Calculated properties

r2SCAN meta-GGA predicts that KBiO2 (#15) (+2% biaxial strain in the (010) plane) has a d_max from Bi to its first coordination shell of 2.367 Å and a lattice strain Δd/d0 of the (010) planes of -1.988 %.
r2SCAN meta-GGA predicts that BaCaBi2O4I2 (Amm2) (+1% biaxial strain in the (001) plane) has a d_max from Bi to its first coordination shell of 2.250 Å and a lattice strain Δd/d0 of the (001) planes of -0.990 %.
r2SCAN meta-GGA gives Cd2Sn2As2BiSb (C2) (+1.2% uniaxial strain along [100]) a d_max from Bi to its first coordination shell of 2.893 Å and an average transverse strain of -0.394 %.
r2SCAN meta-GGA gives bismite (Bi2O3) (+0.8% biaxial strain in the (001) plane) a d_max from Bi to its first coordination shell of 2.829 Å and a lattice strain Δd/d0 of the (001) planes of -0.393 %.